We ran r2SCAN on CuF₄Rb (space group I4/mcm, No. 140) and found that its largest altermagnetic splitting between spin-up and spin-down bands is 0.05 eV, its avg. altermagnetic splitting ΔE_avg is 0.004 eV and its energy of the lowest non-altermagnetic order relative to the lowest altermagnetic order is 5.6 meV per magnetic atom. We ran r2SCAN+U on Fe2O(AsO4) (space group C2/c) and found that its largest altermagnetic splitting between spin-up and spin-down bands is 0.37 eV and its avg. altermagnetic splitting ΔE_avg is 0.090 eV. We ran r2SCAN+U on ThVO3 (space group Pnma) and found that its largest altermagnetic splitting between spin-up and spin-down bands is 0.08 eV, its avg. altermagnetic splitting ΔE_avg is 0.007 eV and its energy of the lowest non-altermagnetic order relative to the lowest altermagnetic order is 4.1 meV per magnetic atom. We ran r2SCAN+U on CoF₅Rb₂ (space group P4/mmm, No. 123) and found that its largest altermagnetic splitting between spin-up and spin-down bands is 0.05 eV, its avg. altermagnetic splitting ΔE_avg is 0.003 eV and its energy of the lowest non-altermagnetic order relative to the lowest altermagnetic order is 0.2 meV per magnetic atom.